Computed values

Formula; Symmetry; Case; Theory; Remark; Result
ordered ZnSi₀.₇₅Ge₀.₂₅N₂; P1; at 3 GPa; r2SCAN; -; "longest Si–X distance (X = first-shell neighbor) 1.753 angstrom; relative change in volume ΔV/V_0 -1.397 %"
chromium disilicide; Fddd; +1% biaxial strain in the (001) plane; HSE06; -; "longest Si–X distance (X = first-shell neighbor) 2.555 angstrom; perpendicular strain ε_⊥ along the (001) normal -0.886 %"
SiC; I212121; -0.5% biaxial strain in the (001) plane; r2SCAN; -; "longest Si–X distance (X = first-shell neighbor) 2.221 angstrom; perpendicular strain ε_⊥ along the (001) normal 0.326 %"
Si₅C; Imm2; -; PBEsol; -; longest Si–X distance (X = first-shell neighbor) 2.344 angstrom
magnesium metasilicate post-perovskite; -; -1% uniaxial strain along [010]; r2SCAN; -; "longest Si–X distance (X = first-shell neighbor) 1.801 angstrom; mean ε_trans 0.129 %"
GeSi₂; Imma; -3% biaxial strain in the (001) plane; PBEsol; -; "longest Si–X distance (X = first-shell neighbor) 2.369 angstrom; perpendicular strain ε_⊥ along the (001) normal 2.312 %"
ordered Sn₀.₁Si₀.₃Ge₀.₆; Cm; at 2 GPa; HSE06; -; "longest Si–X distance (X = first-shell neighbor) 2.563 angstrom; relative change in volume ΔV/V_0 -2.484 %"
Cu₂SiSe₃; Imm2; at 0.5 GPa; r2SCAN; -; "longest Si–X distance (X = first-shell neighbor) 2.421 angstrom; relative change in volume ΔV/V_0 -0.682 %"
ordered Mg₀.₅Zn₀.₅SiSb₁.₅P₀.₅; P1; -1.6% uniaxial strain along [001]; HSE06; -; "longest Si–X distance (X = first-shell neighbor) 2.597 angstrom; mean ε_trans 0.423 %"
Sn₂Pb₃Si₃; Cmm2; +1% biaxial strain in the (001) plane; r2SCAN; -; "longest Si–X distance (X = first-shell neighbor) 2.734 angstrom; perpendicular strain ε_⊥ along the (001) normal -1.030 %"
Ge₄Si₃C; Pm; -1.2% biaxial strain in the (100) plane; r2SCAN; -; "longest Si–X distance (X = first-shell neighbor) 2.458 angstrom; perpendicular strain ε_⊥ along the (100) normal 0.514 %"
copper zinc silicon sulfide; Pc; -1.5% biaxial strain in the (001) plane; r2SCAN; -; "longest Si–X distance (X = first-shell neighbor) 2.146 angstrom; perpendicular strain ε_⊥ along the (001) normal 1.347 %"
SnSi₄Ge₂C; Pm; +1% biaxial strain in the (001) plane; r2SCAN; -; "longest Si–X distance (X = first-shell neighbor) 2.554 angstrom; perpendicular strain ε_⊥ along the (001) normal -0.440 %"
GeSi5C2; Amm2; at 1.5 GPa; r2SCAN; -; "longest Si–X distance (X = first-shell neighbor) 2.286 angstrom; relative change in volume ΔV/V_0 -1.127 %"
Sn2GeSi; Pmm2; at 2 GPa; r2SCAN; -; "longest Si–X distance (X = first-shell neighbor) 2.580 angstrom; relative change in volume ΔV/V_0 -3.169 %"
bismuth metasilicate; Cmc2₁; -1.5% biaxial strain in the (100) plane; r2SCAN; -; "longest Si–X distance (X = first-shell neighbor) 1.658 angstrom; perpendicular strain ε_⊥ along the (100) normal 1.109 %"
orthorhombic MgSiN2; Pna21; +0.8% biaxial strain in the (001) plane; r2SCAN; -; "longest Si–X distance (X = first-shell neighbor) 1.767 angstrom; perpendicular strain ε_⊥ along the (001) normal -0.456 %"
Si2CSn; Fmm2; +2.4% biaxial strain in the (001) plane; r2SCAN; -; "longest Si–X distance (X = first-shell neighbor) 1.934 angstrom; perpendicular strain ε_⊥ along the (001) normal -1.488 %"
CaLaNi2Si4; Amm2; at 6 GPa; r2SCAN; -; "longest Si–X distance (X = first-shell neighbor) 2.382 angstrom; relative change in volume ΔV/V_0 -4.947 %"
FeB-type TiSi; Pnma; +1% biaxial strain in the (001) plane; r2SCAN; -; "longest Si–X distance (X = first-shell neighbor) 2.760 angstrom; perpendicular strain ε_⊥ along the (001) normal -0.487 %"
Co₄HfNbSi₄; Cmmm; -; r2SCAN; -; longest Si–X distance (X = first-shell neighbor) 2.328 angstrom
Si₃C; C2/m; +1.5% biaxial strain in the (001) plane, other dimensions held; PBEsol; doubtful; longest Si–X distance (X = first-shell neighbor) 2.563 angstrom
Si₃C₂; Cm; -1.6% biaxial strain in the (001) plane; r2SCAN; -; "longest Si–X distance (X = first-shell neighbor) 2.346 angstrom; perpendicular strain ε_⊥ along the (001) normal 1.198 %"
Li3Ti3Ir3SnSi2; Imm2; -; HSE06; -; longest Si–X distance (X = first-shell neighbor) 2.602 angstrom
SnSiGe2; Pmm2; -0.8% uniaxial strain along [100]; r2SCAN; -; "longest Si–X distance (X = first-shell neighbor) 2.576 angstrom; mean ε_trans 0.149 %"
ordered BaRhSi₁.₅Ge₁.₅; C2; -1.5% uniaxial strain along [001]; r2SCAN; -; "longest Si–X distance (X = first-shell neighbor) 2.700 angstrom; mean ε_trans 0.447 %"
C-type lutetium pyrosilicate; -; -3% biaxial strain in the (100) plane; r2SCAN; -; "longest Si–X distance (X = first-shell neighbor) 1.633 angstrom; perpendicular strain ε_⊥ along the (100) normal 2.484 %"
ordered Ge₀.₁₂₅Si₀.₈₇₅; Pmm2; +2% uniaxial strain along [001]; r2SCAN; -; "longest Si–X distance (X = first-shell neighbor) 2.406 angstrom; mean ε_trans -0.508 %"
wurtz-stannite Ag₂CdSiS₄; -; -; HSE06; -; longest Si–X distance (X = first-shell neighbor) 2.143 angstrom
BaSr5Si2O10; Fmm2; -1.2% biaxial strain in the (001) plane; r2SCAN; -; "longest Si–X distance (X = first-shell neighbor) 1.636 angstrom; perpendicular strain ε_⊥ along the (001) normal 1.088 %"
ordered Sn₀.₃₇₅Si₀.₁₂₅Ge₀.₅; Amm2; -0.5% biaxial strain in the (100) plane; r2SCAN; -; "longest Si–X distance (X = first-shell neighbor) 2.594 angstrom; perpendicular strain ε_⊥ along the (100) normal 0.278 %"
β-zirconium monosilicide; Cmcm; +3% biaxial strain in the (010) plane; r2SCAN; -; "longest Si–X distance (X = first-shell neighbor) 2.915 angstrom; perpendicular strain ε_⊥ along the (010) normal -1.210 %"